DFT results

Q: What does DFT (r2SCAN) give for the (100) surface of Y2Sc2AlN5 (C2/m) (14.1 Å film)?
A: The electron affinity is 2.75 eV.

Task: estimate the SOGGA result for CaCoF5 (C2/c) (remark: not the ground state; doubtful).
Answer: calculated widest gap near the Fermi level 0.676 eV

Q: What does hybrid DFT (HSE06) give for SrGeN$_2$ (I$\bar{4}$2d, #122)?
A: The calculated smallest direct gap is 4.030 eV.

Task: estimate the HSE03 result for the (11$\bar{2}$0) surface of TaMo$_2$C (tantalum molybdenum carbide) (P6$_3$/mmc, #194) (thickness t = 6.0 Å) (remark: doubtful: it includes the strain energy of another functional's geometry).
Answer: surface energy 2.98 J/m2

Task: estimate the GAM result for the (11$\bar{2}$0) surface of ScZrSnC (scandium zirconium tin carbide) (P6$_3$mc, #186) (thickness t = 6.7 Å).
Answer: density of states within about 0.2 eV of the Fermi level 0.690 states/eV per atom

Q: What does DFT (r2SCAN) give for a neutral tin vacancy defect in a sheet of SnPtS$_2$Se$_2$ (36 atoms/cell) (remark: doubtful)?
A: The ionization energy is 5.51 eV.

Q: What does MEAM (force field) give for the Co-Pt compound CoPt$_4$ (R$\bar{3}$m, #166)?
A: The lowest optical phonon at the zone centre (negative if imaginary) is 50.71 cm⁻¹.

Q: What does r²SCAN+D3(BJ) give for a two-dimensional (2D) nanosheet of Mg$_2$VBr$_6$ (magnesium vanadium bromide) (C2/m, #12) (thickness 1 layer)?
A: The energy of formation is -1.70 eV/atom.

Task: estimate the hybrid DFT (HSE06) result for Sr8Si3GeO16 (P1).
Answer: density 4.609 g/cm³, mean distance to the nearest neighbour 1.890 Å, lattice constant a 5.741 Å, lattice constant b 7.135 Å, lattice constant c 9.818 Å and mean distance from Si to its 4 nearest neighbours 1.637 Å

Q: What does r²SCAN+D4 give for the (100) surface of Ag8Al (I4/mmm) (17.1 Å film) (remark: doubtful)?
A: The density of states within about 0.2 eV of the Fermi level is 0.252 states/eV per atom.

Q: What does DFT (r2SCAN) give for lead on the iridium site in Ir-Cu-Al compound IrCuAl$_2$ (Cmme, #67) (with 25% lead)?
A: The lattice constant a is 5.460 Å, the lattice constant b is 7.731 Å, the lattice constant c is 5.450 Å, the mean distance from the doped site to its 14 nearest neighbours is 2.935 Å and the change in volume per atom is 8.198 %.

Task: estimate the hybrid DFT (HSE06) result for the (11$\bar{2}$0) surface of Co-Pd-Ni compound Co$_2$PdNi (P$\bar{6}$m2, #187) (thickness t = 7.7 Å).
Answer: net moment 1.25 μB/atom

Q: What does DFT (PBEsol) give for neutral interstitial helium in β-Hg (I4/mmm, #139) (32 atoms/cell)?
A: The density of states within about 0.4 eV of the Fermi level is 0.242 states/eV per atom.

Q: What does r²SCAN+rVV10 give for the (11-20) surface of TlCoBiCl6 (P312) (13.4 Å film)?
A: The largest spin moment on one atom is 2.646 μB.

Task: estimate the DFT (PBEsol) result for the (001) surface of V2Se3 (P-1) (7.8 Å film) (remark: not the ground state).
Answer: surface energy 0.48 J/m2

Q: What does optPBE-vdW give for germanium on the aluminum site in MnAlF$_5$ (manganese aluminum fluoride) (Cmcm, #63) (1 out of 6) (remark: doubtful: the run may have ended in a false, metastable or unconverged electronic or spin state)?
A: The calculated widest gap near the Fermi level is 0.785 eV and the calculated gap between filled and empty levels is 0.435 eV.

Q: What does DFT (r2SCAN) give for chlorine on the phosphorus site in Nb$_4$InC$_2$P (P$\bar{6}$m2, #187) (1 out of 4)?
A: The density of states within about 0.4 eV of the Fermi level is 0.411 states/eV per atom.

Task: estimate the hybrid DFT (HSE06) result for germanium on the aluminum site in a sheet of MgAl$_2$Se$_4$ (magnesium aluminum selenide) (1 out of 8) (remark: doubtful).
Answer: work function 4.62 eV

Q: What does HSE12s give for the Ba-Ag-Hg-Ga compound BaAgHgGa$_3$ (P6$_3$/mmc, #194)?
A: The calculated band gap is 0.00 eV.

Q: What does r²SCAN+D3(BJ) give for Bi$_3$SbSe$_8$ (P1, #1)?
A: The energy of formation is -0.30 eV/atom.

Q: What does r²SCAN+D3(BJ) give for a neutral tellurium antisite on the sulfur site (site 6 of 7) in Ti$_2$Mo$_2$S$_7$Te (P3m1, #156) (36 atoms/cell)?
A: The mean outward shift of the defect site's first shell of neighbours is 0.124 Å and the largest shift of a host atom is 0.150 Å.

Task: estimate the DFT (PBEsol) result for LaEu$_2$Al$_6$Ge$_6$ (lanthanum europium aluminum germanide) (P$\bar{3}$1m, #162).
Answer: density of states within about 0.4 eV of the Fermi level 0.980 states/eV per atom, spin polarisation near the Fermi level 78.99 %, largest spin moment on one atom 6.527 μB and energy of mixing from EuAl2Ge2 and LaAl2Ge2 in the P-3m1 structure -3.393 meV/atom

Q: What does rVV10 give for Hf2Ti2SSe7 (P3m1)?
A: The elastic constant C44 is 11.91 GPa and the Poisson's ratio (Hill average) is 0.241.

Q: What does r²SCAN+rVV10 give for a cubic F6NaRh(0 0 1) slab (Fm-3m) (8.3 Å thick layer) (remark: doubtful: it includes the strain energy of another functional's geometry)?
A: The surface energy is 0.09 J/m2.

Task: estimate the DFT (r2SCAN) result for Ca$_2$Sn$_2$AsP (P4mm, #99).
Answer: volume 26.4 Å³/atom

Task: estimate the PET-OMat-S (machine-learned potential) result for a neutral nitrogen vacancy defect (next to 4 Hf and 2 Ti) in Hf$_3$TiN$_4$ (hafnium titanium nitride) (Cmmm, #65) (32-atom cell, chemical potentials of the pure elements).
Answer: defect formation energy 3.17 eV

Task: estimate the DFT (r2SCAN) result for cadmium on the platinum site (next to 3 Pt and 3 Te) in Pt$_2$Te$_3$ (platinum telluride) (R$\bar{3}$m, #166) (1 out of 16) (remark: doubtful: it includes the strain energy of another functional's geometry).
Answer: substitution energy 1.12 eV

Task: estimate the hybrid DFT (HSE06) result for the (1 1 0) surface of Sc$_3$Te$_2$Se$_2$ (C2/m, #12) (thickness t = 11.1 Å).
Answer: work function 4.02 eV

Q: What does DFT (PBEsol) give for a neutral selenium vacancy defect (site 2 of 2) in Sr$_5$SSe$_4$ (I4/mmm, #139) (30-atom cell, chemical potentials of the pure elements)?
A: The defect formation energy is 4.58 eV.

Task: estimate the r²SCAN+D3(BJ)-ATM result for the (1 0 0) surface of SrO$_2$ (strontium oxide) (Immm, #71) (thickness t = 14.7 Å).
Answer: ionization energy 3.43 eV

Task: estimate the hybrid DFT (HSE06) result for the (010) surface of Mg2Pt3Al (Cmmm) (6.2 Å film) (remark: doubtful: it includes the strain energy of another functional's geometry).
Answer: surface energy 1.67 J/m2

Task: estimate the DFT (PBEsol) result for Sn substituting for Al (8-fold site) in LaPt4Al3 (R-3m) (1 in 21).
Answer: density of states within about 0.4 eV of the Fermi level 0.312 states/eV per atom